Computed values

HSE run on tetragonal MgY2Ag [I-4m2] finished: average DOS within approximately ±0.4 eV of the Fermi level = 0.757 states/eV per atom
GGA-PBEsol run on tetragonal CuPTe3 [P4_2/mnm] finished: average DOS within approximately ±0.4 eV of the Fermi level = 0.494 states/eV per atom
GGA-PBEsol run on tetragonal Cd3Dy [I4/mmm] finished: average DOS within approximately ±0.4 eV of the Fermi level = 1.643 states/eV per atom
rMS-RPBEl run on tetragonal Fe2Ru9Pd [P4/mmm] finished: average DOS within approximately ±0.4 eV of the Fermi level = 1.062 states/eV per atom, spin polarisation of the electronic states near the Fermi level = -3.29 %, largest single-site spin moment (m_max) = 2.272 μ_B
GGA-PBEsol run on TaGeNi12Ga2 [I4/mmm] finished: average DOS within approximately ±0.4 eV of the Fermi level = 0.775 states/eV per atom
r²SCAN run on orthorhombic BaCoO2 [Cmme], biaxially strained by -1.5% in the (010) plane (remark: doubtful: the run may have ended in a false, metastable or unconverged electronic or spin state) finished: average DOS within approximately ±0.4 eV of the Fermi level = 0.646 states/eV per atom, largest single-site spin moment (m_max) = 2.305 μ_B
mBEEF run on orthorhombic Mg2In4AlZnSn4 [I222] (remark: doubtful) finished: average DOS within approximately ±0.4 eV of the Fermi level = 0.357 states/eV per atom
r²SCAN+rVV10 run on tetragonal TiMoHfO9 [P4mm], in the unit cell of TiMoIrO9 finished: average DOS within approximately ±0.4 eV of the Fermi level = 0.305 states/eV per atom, spin polarisation of the electronic states near the Fermi level = -83.00 %, largest single-site spin moment (m_max) = 1.300 μ_B